Task: estimate the binary-encounter-Bethe (BEB) theory on G0W0 levels//ωB97X-D3(BJ) result for gaseous MoCl(OMe) (name: chloro(methoxo)molybdenum) (remark: not checked against measurements).
Answer: total EI cross section (10 eV) 0.388 Å², total EI cross section (12 eV) 1.15 Å², total EI cross section (15 eV) 3.15 Å², total EI cross section (20 eV) 6.33 Å², total EI cross section (30 eV) 10.5 Å² and total EI cross section (50 eV) 13.7 Å²

Task: estimate the LAK on r2SCAN geometries result for an O atom (bonded to 3 In; to 4 In without the defect; 3.04 Å from the defect) at interstitial H (charge -1; as a hydroxyl; nearest metals In at 2.6 Å, In at 2.7 Å, In at 2.7 Å, In at 2.7 Å and In at 2.9 Å) in amorphous-phase In2O3 (remark: such values missed their lab check; a learned potential made the glass; it may ionize in a larger cell; metals trap two of the electrons, and in HSE06 such forms are almost never as stable as charge +1).
Answer: C_Q (e²qQ/h) of ¹⁷O 4.54 MHz

Q: What does PBEsol + spin-orbit coupling + Landauer transport give for Si solute at the Σ9 (221)[1-10] STGB in bcc W (substituting for W, 1.11 solute atoms per nm²) (remark: the same calculation in r2SCAN missed its lab check on pure metals' clean boundaries; may not be converged)?
A: The increase in resistance-area product over the clean boundary is 0.14 fΩ m², the resistance-area product is 2.08 fΩ m², the average probability of electron reflection is 61.9 % and the Landauer conductance divided by cross-sectional area is 0.2972 ×10¹⁵ S/m².

Task: estimate the HSE result for F on O's site next to Zr on Si's site in alpha-quartz SiO2 (space group P3221) (charge 0, spin 1/2, about C1 symmetry, nucleus: O with 2 Si at 1.61 to 1.62 Å, 3.68 Å from the atom with the most spin) (remark: this charge is never the stable one).
Answer: atomic p spin population ρp (PAW sphere) 0.026 electrons

Task: estimate the PBEsol ΔSCF on r2SCAN geometries result for Ge on Si's site in Si2N2O (space group Cmc21) (charge -2, atom: Ge with 1 O at 1.83 Å and 2 N at 2.03 to 2.04 Å, part of the defect) (remark: such values missed their lab check; metastable, as the same atoms form a lower defect).
Answer: ΔEB(Ge 2p) relative to Ge_Si (q = 0) -3.08 eV

Task: estimate the HSE result for gallium vacancy near the heterointerface of pseudomorphic Al0.25Ga0.75N grown on GaN(0001) (1.6 Å into the GaN from interface 2, the N face, (000-1), of GaN against Al0.25Ga0.75N, at a site bonded to 4 N) (remark: one site in one model; the defect moves or rebonds away from this site; this method missed its lab check).
Answer: +3/0 CTL relative to the Al0.25Ga0.75N VBM 1.06 eV and conduction band minimum of Al0.25Ga0.75N minus the (+3/0) charge transition level 2.65 eV

Task: estimate the r2SCAN on HSE06 geometries result for the Ga_Al-V_Al associate in α-alumina (space group R-3c, no. 167) (charge -2, spin 1/2, about C1 symmetry, nucleus: Al with 6 O at 1.83 to 1.96 Å, 1.86 Å from the atom with the most spin).
Answer: ²⁷Al nuclear quadrupole coupling constant (NQCC) -1.78 MHz and Voronoi atomic spin population ρ -0.007 electrons

Task: estimate the LDA on r2SCAN+rVV10 geometries result for the 180° domain wall on (010) in polar orthorhombic (Pca21) Hf0.5Zr0.5O2 (with the tetragonal pattern kept and the polar layers in register, cations ordered in planes that alternate along c, at -2% biaxial strain across the polar axis) (remark: not checked against measurements; may be far too low, as this method favours a form midway through the step).
Answer: wall-migration barrier for the entire wall advancing one step, each O staying in its own cation tetrahedron 68.7 mJ/m²

Task: estimate the r2SCAN molecular dynamics result for the recoil ejection of Al from the surface of clean Al(110) surface after addition of 6.7 O/nm² (kick along the outward normal to the Al atom, which has 7 Al-Al and 4 Al-O bonds to the surface and lies 1.75 Å below the highest atom, 0.90 nm² cell at 0 K, one trajectory after a recoil of 8.683 eV).
Answer: rise in potential energy 6.97 fs into the simulation 0.94 eV, rise in potential energy 14.47 fs into the simulation 1.96 eV, rise in potential energy 21.32 fs into the simulation 3.41 eV, rise in potential energy 30.89 fs into the simulation 4.11 eV, rise in potential energy 41.97 fs into the simulation 4.86 eV and rise in potential energy 52.51 fs into the simulation 5.24 eV

Q: What does rev-vdW-DF2 give for adsorbed RhCl(CO)2 on Rh(111) with preadsorbed Al at 11.9 atoms/nm² (1.01 nm² cell) (remark: a bond is so stretched that an adsorbate may be little more than its pieces; an adsorbed state may be short-lived; it may split as it lands; the search may have missed a lower arrangement of the layer)?
A: The Bader net charge Q_ads is -2.22 e, the work function change upon adsorption, ΔΦ is 0.39 eV and the wavenumber of the stiffest harmonic adsorbate mode is 2007 cm^-1.

Task: estimate the DD-PBE0 result for low-density amorphous InGaZnO4 (mass density 4.75 g/cm³) containing an O_i defect (mean over sites) (remark: a learned potential made the glass; not checked against measurements; it may sooner change its charge at most sites; a lower hop is often missed).
Answer: lowest single-hop barrier (charge 0, the O-O bond passes to another pair of O) 1.76 eV

Task: estimate the transition-state theory on RPBE//r2SCAN+rVV10 result for the reaction H2(g) + Cl* → H* + HCl(g) (exchange with a surface group; the molecule's H atom bonds to the surface group's Cl atom, and the rest of the molecule stays on the surface) at a surface In atom at the trench's edge on otherwise clean InAs(001)-β2(2×4) (a neighbouring As bears H, 2.96 nm² cell) (remark: not checked against measurements).
Answer: log10 r (r in s⁻¹ per free site), from the gas phase at 1 Torr and 400 °C -7.1, log10 r (r in s⁻¹ per free site), from the gas phase at 1 Torr and 550 °C -5.2 and log10 r (r in s⁻¹ per free site), from the gas phase at 1 Torr and 700 °C -3.9

Task: estimate the rev-vdW-DF2 result for the surface reaction Mo(CO)2_ads → Mo(CO)_ads + CO_ads on Mo(110) with a C precoverage of 11.6 × 10¹⁴ atoms/cm² (1.12 nm² cell) (remark: this method missed its lab check on clean surfaces' barriers; the layer has a lower arrangement that the search missed; the surface itself rearranges; counts from the reactant's rearranged layer; the search may have missed a lower arrangement of the layer; may include a further rebuilding of the surface; the clean surface's value is doubtful).
Answer: ETS(covered) − ETS(clean), both relative to the gas phase -0.01 eV

Q: What does r²SCAN give for an O atom (bonded to 1 In and 2 Ga; 3.26 Å from the defect) at an O vacancy (charge +2; the missing O was bonded to 1 In and 2 Ga; nearest metals In at 2.4 Å, Ga at 2.9 Å, In at 3.3 Å, Ga at 3.4 Å and Ga at 3.5 Å) in a-InGaO (In:Ga = 1:1) (remark: not checked against measurements; a learned potential made the glass; includes a lasting rearrangement of the glass; without the cell's charged background, about 0.2 eV higher per unit of positive charge; with the core hole its sign may differ)?
A: The O 1s XPS binding energy shift (initial-state approximation) referenced to the mean of all O sites in the defect-free film is -0.16 eV and the change in the atom's initial-state O 1s binding energy on introducing the defect is -0.18 eV.

Task: estimate the HSE06 on r2SCAN geometries result for V_N at the a-type TED in gallium nitride (GaN) (space group P63mc, no. 186) (Burgers vector 1/3⟨11-20⟩, line along [0001], glide plane (1-100), core structure: 8 ring, one defect per 10.4 Å of line) (remark: the same calculation in r2SCAN missed its lab check in Si; the core shifts or is rebuilt, so it depends on the defects' spacing; may include the metastable core's own relaxation).
Answer: dislocation binding energy for a Fermi level 0.65 eV above the valence band maximum, positive if attractive 3.08 eV and dislocation binding energy for a Fermi level 2.84 eV above the valence band maximum, positive if attractive 5.14 eV

Q: What does r2SCAN+rVV10 give for BF3 adsorbed on bare Ti(0001) (coverage 0.84 per nm², intact) (remark: this method missed its lab check; the slab's magnetism is unchecked; the slab's magnetism is probably much exaggerated; at best metastable, as a reacted form is lower in r2SCAN+rVV10)?
A: The adsorption energy (negative if bound) is -1.52 eV.

Task: estimate the HSE result for O-site vacancy in amorphous quaternary In–W–Zn–O, In:W:Zn = 3:1:2 (mean over 4 sites with 2 In + 2 Zn around the O site) (remark: a learned potential made the glass; not checked against measurements; the RPA puts such levels lower in energy; single trapped electrons weren't searched, and may be lower in hybrids; some of its traps are shallow in r2SCAN, and may ionise in a larger cell; at some sites another trap is over 1 eV lower).
Answer: (2+/0) level's depth below the conduction band minimum 0.33 eV and trap depth below EC of the (+2/0) level, after any downhill migration hop in each charge state 0.24 eV

Q: What does r2SCAN on HSE06 geometries give for the N_O-Zr_Hf associate in monoclinic hafnium oxide (charge 0, spin 1/2, on the O site with 3 Hf at a mean 2.08 Å, about C1 symmetry, nucleus: N with 2 Hf at 2.10 to 2.11 Å and 1 Zr at 2.19 Å, part of the defect and with the most spin) (remark: this charge is never the stable one; in a test radical the isotropic part was over 25% off the all-electron value)?
A: The ¹⁴N isotropic hyperfine coupling constant is 40.0 MHz and the nitrogen-14 anisotropic hyperfine parameter (A∥ − a)/2 is 36.0 MHz.

Task: estimate the r²SCAN result for vanadium aluminum carbide (V2AlC) (space group P63/mmc, no. 194) (MAX-phase structure, in shear on (0001) along [1-100], other stresses relaxed).
Answer: strain energy at 13.1% shear strain 87.4 meV atom⁻¹ and strain energy at 14% shear strain 96.2 meV atom⁻¹

Task: estimate the LAK on r2SCAN geometries result for P63mc 4H-SiC with 1.56% substitution of C by Ti (7.6×10²⁰ cm⁻³) (periodic array of neutral dopants, site beside 4 Si (quasi-cubic), at the undoped r2SCAN lattice, site symmetry m, no spin-orbit coupling) (remark: not checked against measurements).
Answer: calculated centroid of the lowest in-gap impurity band above the VBM 1.13 eV, calculated low-energy edge of the first impurity band in the forbidden gap, referenced to the valence band edge 1.00 eV, calculated upper band edge of the lowest dopant band within the bandgap, referenced to the VBM 1.27 eV, occupancy of the lowest-energy impurity band lying in the gap 100 %, share on Ti of the lowest impurity band in the gap 45 % and Ti-neighbor share of the lowest in-gap impurity band 24 %

Q: What does rev-vdW-DF2 give for methanol adsorbed on clean Ru(10-10) (coverage 1.09 per nm², intact) (remark: the same calculation in r2SCAN+rVV10 missed its lab check)?
A: The adsorption energy (negative if bound) is -0.90 eV.

Task: estimate the HSE result for La,Ti-codoped t-Hf0.5Zr0.5O2 (P42/nmc) with 12.5% La and 6.25% Ti on the cation sublattice and 3.12% of O sites vacant for charge compensation (stress-free, one quasi-random Hf13Zr13La4Ti2O62 cell) (remark: not checked against measurements; the tetragonal cell is distorted, and is tetragonal only on average).
Answer: calculated band gap Eg (counting any defect levels) 4.98 eV

Q: What does r2SCAN+rVV10 give for a surface N atom (bonded to H and 3 Si; donating an H bond to O; 1.3 Å below the adsorbate-free surface's top heavy atom) beside reacted acetic acid (split into C2H3O2 (on Si) and H (on N)) on amorphous Si3N4 with 4.3 F and 4.3 NH per nm² (coverage 0.86 per nm²) (remark: one small patch, and a learned potential made the glass; the surface is metastable, as it has a lower form; other products may be lower)?
A: The d_N-H is 1.06 Å, the distance from N to its nearest bonded Si neighbour is 1.83 Å, the longest N–Si bond is 1.88 Å and the d(H···O) of the donated H-bond is 1.68 Å.

Q: What does LAK on r2SCAN geometries give for a Ga atom (bonded to 4 O; to 5 O without the defect; 3.91 Å from the defect) at an O vacancy holding one H (charge -1; as H on metal; the missing O was bonded to 3 Ga; nearest metals Ga at 1.8 Å, Ga at 1.8 Å, Ga at 1.9 Å, Zn at 3.6 Å and Ga at 3.6 Å) in a-GaZnO (Ga:Zn = 5:1) (remark: such values missed their lab check; a learned potential made the glass; metals trap two of the electrons)?
A: The nuclear quadrupole coupling constant C_Q of ⁷¹Ga is -22.5 MHz.

Q: What does harmonic transition-state theory on rev-vdW-DF2 give for the surface reaction SiH2Cl2* → SiH2Cl* + Cl* on silicon-terminated tetragonal WSi2(112) precovered with 4.8 CH3/nm² (1.24 nm² cell) (remark: this method missed its lab check on clean surfaces' barriers; the barrier may be too high, as the path starts above the reactants' lowest state; the layer rearranges into a higher form than its reference, and a lower one may exist)?
A: The log10 k_fwd (s⁻¹) at 200 °C is -4.6, the log10 k_fwd (s⁻¹) at 300 °C is -1.7, the log10 k_fwd (s⁻¹) at 400 °C is 0.3 and the log10(reaction probability per collision from the gas) at 300 °C, site blocking by the layer ignored is -15.7.

Q: What does HSE give for near-interface N_O plus H in an a-Al2O3/a-In3GaZn2O8 stack (2.4 Å into the amorphous In3GaZn2O8 from interface 1) (remark: one site in one model; this method missed its lab check)?
A: The isotropic part of the 14N hyperfine tensor at the atom with the largest spin, charge state +3 is 39.4 MHz.

Q: What does PBEsol on HSE06 geometries give for the C_O-N_O associate in ordered Hf0.5Zr0.5O2 (space group Pc, no. 7) (polar orthorhombic phase, Hf and Zr in alternate (001) planes, charge 0, spin 1/2, on the O site with 2 Hf and 2 Zr at a mean 2.19 Å and the O site with 2 Hf and 2 Zr at a mean 2.19 Å, about C1 symmetry, nucleus: Hf with 6 O at 2.02 to 2.26 Å and 1 N at 2.56 Å, 3.6 Å from the atom with the most spin)?
A: The Voronoi atomic spin population ρ is 0.025 electrons.

Task: estimate the PW6B95-D3(BJ) on a saddle from the learned potential OrbMol-v2 result for the gas-phase insertion Ru(CH3)Cp(CO)2 + SiCl2 → Ru(SiCl2CH3)Cp(CO)2 (remark: not checked against measurements; DFT didn't confirm this saddle).
Answer: electronic energy of the singlet transition state relative to the separated reactants 63.6 kJ mol⁻¹

Q: What does PBEsol on r2SCAN geometries give for substitutional W on the Cu site in amorphous Cu50Zr50 (mean over sites) (remark: not checked against measurements; a learned potential made the glass; some hops differ from the host atom's; only 1 site gave a value; sites were chosen for an easy hop of the host's atom)?
A: The defect-pair binding energy with a neighbouring V_Cu (positive: attractive, negative: repulsive) is 0.22 eV.

Q: What does r2SCAN-D4//ωB97X-D3(BJ) give for the gas-phase proton-transfer reaction Sn(CH3)4 + CH3CH2OH → Sn(CH3CH2O)(CH3)3 + CH4?
A: The H(products) − H(reactants) at 298 K is -61.2 kJ mol⁻¹.

Task: estimate the PBEsol on HSE06 geometries result for the C_N-O_N associate in wurtzite aluminum nitride (charge -1, spin 1/2, about Cs symmetry, nucleus: N with 4 Al at 1.87 to 1.90 Å, 1.9 Å from the atom with the most spin, mean of 2 alike) (remark: this charge is never the stable one; the sign means little, as η is near 1).
Answer: ¹⁴N quadrupole coupling constant e²qQ/h -0.22 MHz

Q: What does r²SCAN give for an additional B atom in a-WN (in one cell, at the most stable site, with nearby atoms N 1.45, N 1.47, N 1.48, W 2.50, W 2.69, W 2.82, W 2.92 Å away) (remark: a most stable site has a host atom moved to another place, and a lower one may have been missed; a learned potential made the glass)?
A: The partial charge on boron from Bader analysis is 2.20 e, the B partial volume (approx.) is 0.1 Å3 and the max. host atom displacement (W moves most) is 2.17 Å.